Calculated properties

Ti3BeCs2O8 (No. 115) (temperature: 1200) was studied in PET-MAD, where its average linear CTE (300–1200 K, MD with a universal MLIP) equals 5.7 10⁻⁶/K and its largest minus smallest linear CTE along the crystallographic axes (300 to 1200 K, molecular dynamics with a foundation potential) equals 9.4 10⁻⁶/K.
Within PET-OMat, IrCeSi (No. 62) (temperature: 1200) is found to have an average linear CTE (300–1200 K, MD with a universal MLIP) of 13.5 10⁻⁶/K and a largest minus smallest linear CTE along the crystallographic axes (300 to 1200 K, molecular dynamics with a foundation potential) of 15.8 10⁻⁶/K.
Within PET-MAD, WTa3LaO12 (No. 6) (temperature: 1200) is found to have an average linear CTE (300–1200 K, MD with a universal MLIP) of 4.8 10⁻⁶/K.
Tc2HfSb (No. 225) (temperature: 1200) was studied in PET-MAD, where its average linear CTE (300–1200 K, MD with a universal MLIP) equals 10.0 10⁻⁶/K and its largest minus smallest linear CTE along the crystallographic axes (300 to 1200 K, molecular dynamics with a foundation potential) equals 0.0 10⁻⁶/K.
Within PET-MAD, K2PdAs2 (Cmcm) (temperature: 1200) is found to have an average linear CTE (300–1200 K, MD with a universal MLIP) of 36.4 10⁻⁶/K and a largest minus smallest linear CTE along the crystallographic axes (300 to 1200 K, molecular dynamics with a foundation potential) of 88.5 10⁻⁶/K.
Rb2VRh3As4 (Cmme) (temperature: 1200) was studied in PET-OMat, where its average linear CTE (300–1200 K, MD with a universal MLIP) equals 21.8 10⁻⁶/K and its largest minus smallest linear CTE along the crystallographic axes (300 to 1200 K, molecular dynamics with a foundation potential) equals 39.0 10⁻⁶/K.
InPt2Sc2 (No. 127) (temperature: 1200) was studied in PET-MAD, where its average linear CTE (300–1200 K, MD with a universal MLIP) equals 14.6 10⁻⁶/K and its largest minus smallest linear CTE along the crystallographic axes (300 to 1200 K, molecular dynamics with a foundation potential) equals 26.0 10⁻⁶/K.